DFT results

According to optB88-vdW//PBE0-D3(BJ), the gas-phase reaction cyclo[C(CH3)(SiH3)CHCHCHCH] → cyclo[CH(CH3)CHCHCHCH] + SiH2 (remark: not checked against measurements) has a 298 K enthalpy of reaction of 240.8 kJ/mol. According to ωB97M(2)//PBE0-D3(BJ), the gas-phase reaction Ti(N(CH3)2)2Cl2 → TiH(N(CH3)2)Cl2 + CH3NCH2 (remark: not checked against measurements) has a 298 K enthalpy of reaction of 228.0 kJ/mol. According to CCSD(T)//ωB97X-D3(BJ), the gas-phase reaction CH3C(O)OH + cyclo[NHSiH2NHSiH2] → CH3C(O)OSiH2NHSiH2NH2 (second reactant: a molecular model of a silazane ring of two Si; surface modeled: silicon nitride) (remark: not checked against measurements; a structure keeps a stray imaginary mode) has a H(products) − H(reactants) at 298 K of -141.1 kJ/mol. At the CCSD(T)//ωB97X-D3(BJ) level, the gas-phase ligand exchange BBr3 + Al(CH3)3 → BBr2CH3 + Al(CH3)2Br (remark: not checked against measurements) shows a H(products) − H(reactants) at 298 K of -123.4 kJ/mol.